First-principles data

formula & space group & system & functional & remark & result \\
\hline
monoclinic zirconium(IV) oxide & P2$_1$/c & (Ta$_{Zr}$ + Cl$_{O}$) complex, charge 0, spin 1, on the O site with 3 Zr at a mean 2.09 Å, about C1 symmetry, nucleus: Cl with 1 Ta at 2.36 Å, 2 Zr at 2.44 to 2.61 Å and 3 O at 2.65 to 2.71 Å, part of the defect, 2.36 Å from the atom with the most spin & DFT-HSE06 & the isotropic part lacks core polarization; in a test radical the isotropic part was over 25% off the all-electron value & isotropic part of the ³⁵Cl hyperfine interaction -3.40 MHz; b(³⁵Cl) (with A∥ = a + 2b) -0.94 MHz \\
zinc-blende GaP & F-43m & Pt on Ga's site, charge +1, spin 1, about Cs symmetry, nucleus: Ga with 4 P at 2.35 to 2.38 Å, 3.9 Å from the atom with the most spin & r²SCAN on HSE06 geometries & the ground state is unsure & net unpaired spin inside the atomic Voronoi polyhedron 0.025 electrons \\
aqueous half-reaction [Ti(NH3)(H2O)6]⁴⁺ + e⁻ ⇌ [Ti(NH3)(H2O)5]³⁺ + H2O & - & - & r²SCAN-D4/SMD//B3LYP-D4 with no outer waters and a literature proton hydration energy & the same calculation in ωB97M-V/SMD missed its lab check; the method's mean absolute error on like measurements is 0.26 V & standard reduction potential on the SHE scale 1.59 V \\
gaseous SiF3Cl & - & name: chlorotrifluorosilane & G0W0@ωB97X-D3(BJ)//ωB97X-D3(BJ) & not checked against measurements & binding energy of occupied level 8 counted down from the HOMO, degenerate levels counted once 20.8 eV; binding energy of occupied level 9 counted down from the HOMO, degenerate levels counted once 26.8 eV; binding energy of occupied level 10 counted down from the HOMO, degenerate levels counted once 38.4 eV; binding energy of occupied level 11 counted down from the HOMO, degenerate levels counted once 39.2 eV \\
low quartz (silicon(IV) oxide) & - & (S$_{O}$ + B$_{Si}$) complex, in its lowest form at each charge & DFT-r2SCAN & not checked against measurements & (0/-) defect level above the top of the valence band 2.67 eV; pressure coefficient of the (0/-1) charge transition level with respect to the valence band edge -25 meV/GPa; rate of change with pressure of E$_C$ − E$_T$ for the (0/-1) level 118 meV/GPa \\
reconstructed m-HfO$_2$(001) (initially bare) with 2.8 per nm² of O→2 Cl substitutions & - & recoil ejection of HfCl2 from the surface, kick along the outward normal to the group HfCl2 as a whole with ligands that it shared with its neighbours, which has 3 Hf-O and 2 Cl-Hf bonds to the surface and whose Hf lies 2.27 Å below the highest atom, 1.06 nm² cell at 0 K, one trajectory after a recoil of 11.56 eV, the departing fragment being the kicked atoms with any ligands that hung on them, less any that have broken away & r²SCAN molecular dynamics & may be off, as the trajectory didn't conserve energy well & retarding force on the leaving fragment at 245.04 fs 1.59 eV/Å; retarding force on the leaving fragment at 317.03 fs 1.65 eV/Å \\
aqueous-phase conversion of [Sc(C$_6$H$_4$O$_2$)(H$_2$O)$_4$]⁺ to [Sc(C$_6$H$_4$O$_2$)(OH)(H$_2$O)$_3$] with release of H⁺ & - & ligand, in any protonation state: catecholate & DLPNO-CCSD(T)/CBS//B3LYP-D4 plus ωB97M-V/SMD solvation with no outer waters and a literature proton hydration energy & the same calculation in ωB97M-V/SMD missed its lab check; the method's mean absolute error on like measurements is 4.4 log units & −log₁₀ K$_a$ (T = 25 °C) 6.7 \\
Py adsorbed on bare TiC(100) & - & coverage 0.82 per nm², intact & r²SCAN+rVV10 & - & surface deformation energy 0.10 eV; distortion energy of the adsorbate, E$_{dist}$,ads 0.01 eV; interaction energy between the deformed adsorbate and the deformed surface -1.16 eV; nonlocal dispersion contribution to the adsorption energy -0.31 eV \\